When one Ar atom on free-standing monolayer 1H-WS2 with a vacancy of one W and three of its S neighbours (cut from the upper face) (in its energy well inside the pore) is calculated with r²SCAN+rVV10 (remark: the defect has reconstructed, with an atom moved to another site), the pore expansion, average in-plane shift of the nearest S atoms away from the guest is 0.00 Å, the largest shift in position of a sheet atom is 0.01 Å and the total magnetic moment μ_tot (spin contribution) is 0.00 μ_B.
We ran r²SCAN+rVV10 on one Ne atom on free-standing monolayer h-BN with a four-atom hole (one N and its three neighbours) whose 6 rim atoms each carry one H (at the transition state for passing through) and found that its pore expansion, average in-plane shift of the nearest H atoms away from the guest is 0.07 Å.